DFT results

Crystal & System & Functional & Remark & Huang Rhys factor (charge -2, from the geometry of charge -3) & Effective phonon energy (charge -2, along the -2/-3 configuration coordinate) [meV] & Huang Rhys factor (charge -3, from the geometry of charge -2) & Effective phonon energy (charge -3, along the -2/-3 configuration coordinate) [meV] \\
\hline
beta-Si$_3$N$_4$ & silicon-site tantalum (Ta$_\text{Si}$), net spin 1 μB at charge -2 and 0 μB at charge -3 & HISS & one vibration describes it poorly; such values missed their lab check & 34 & 51 & 30 & 42 \\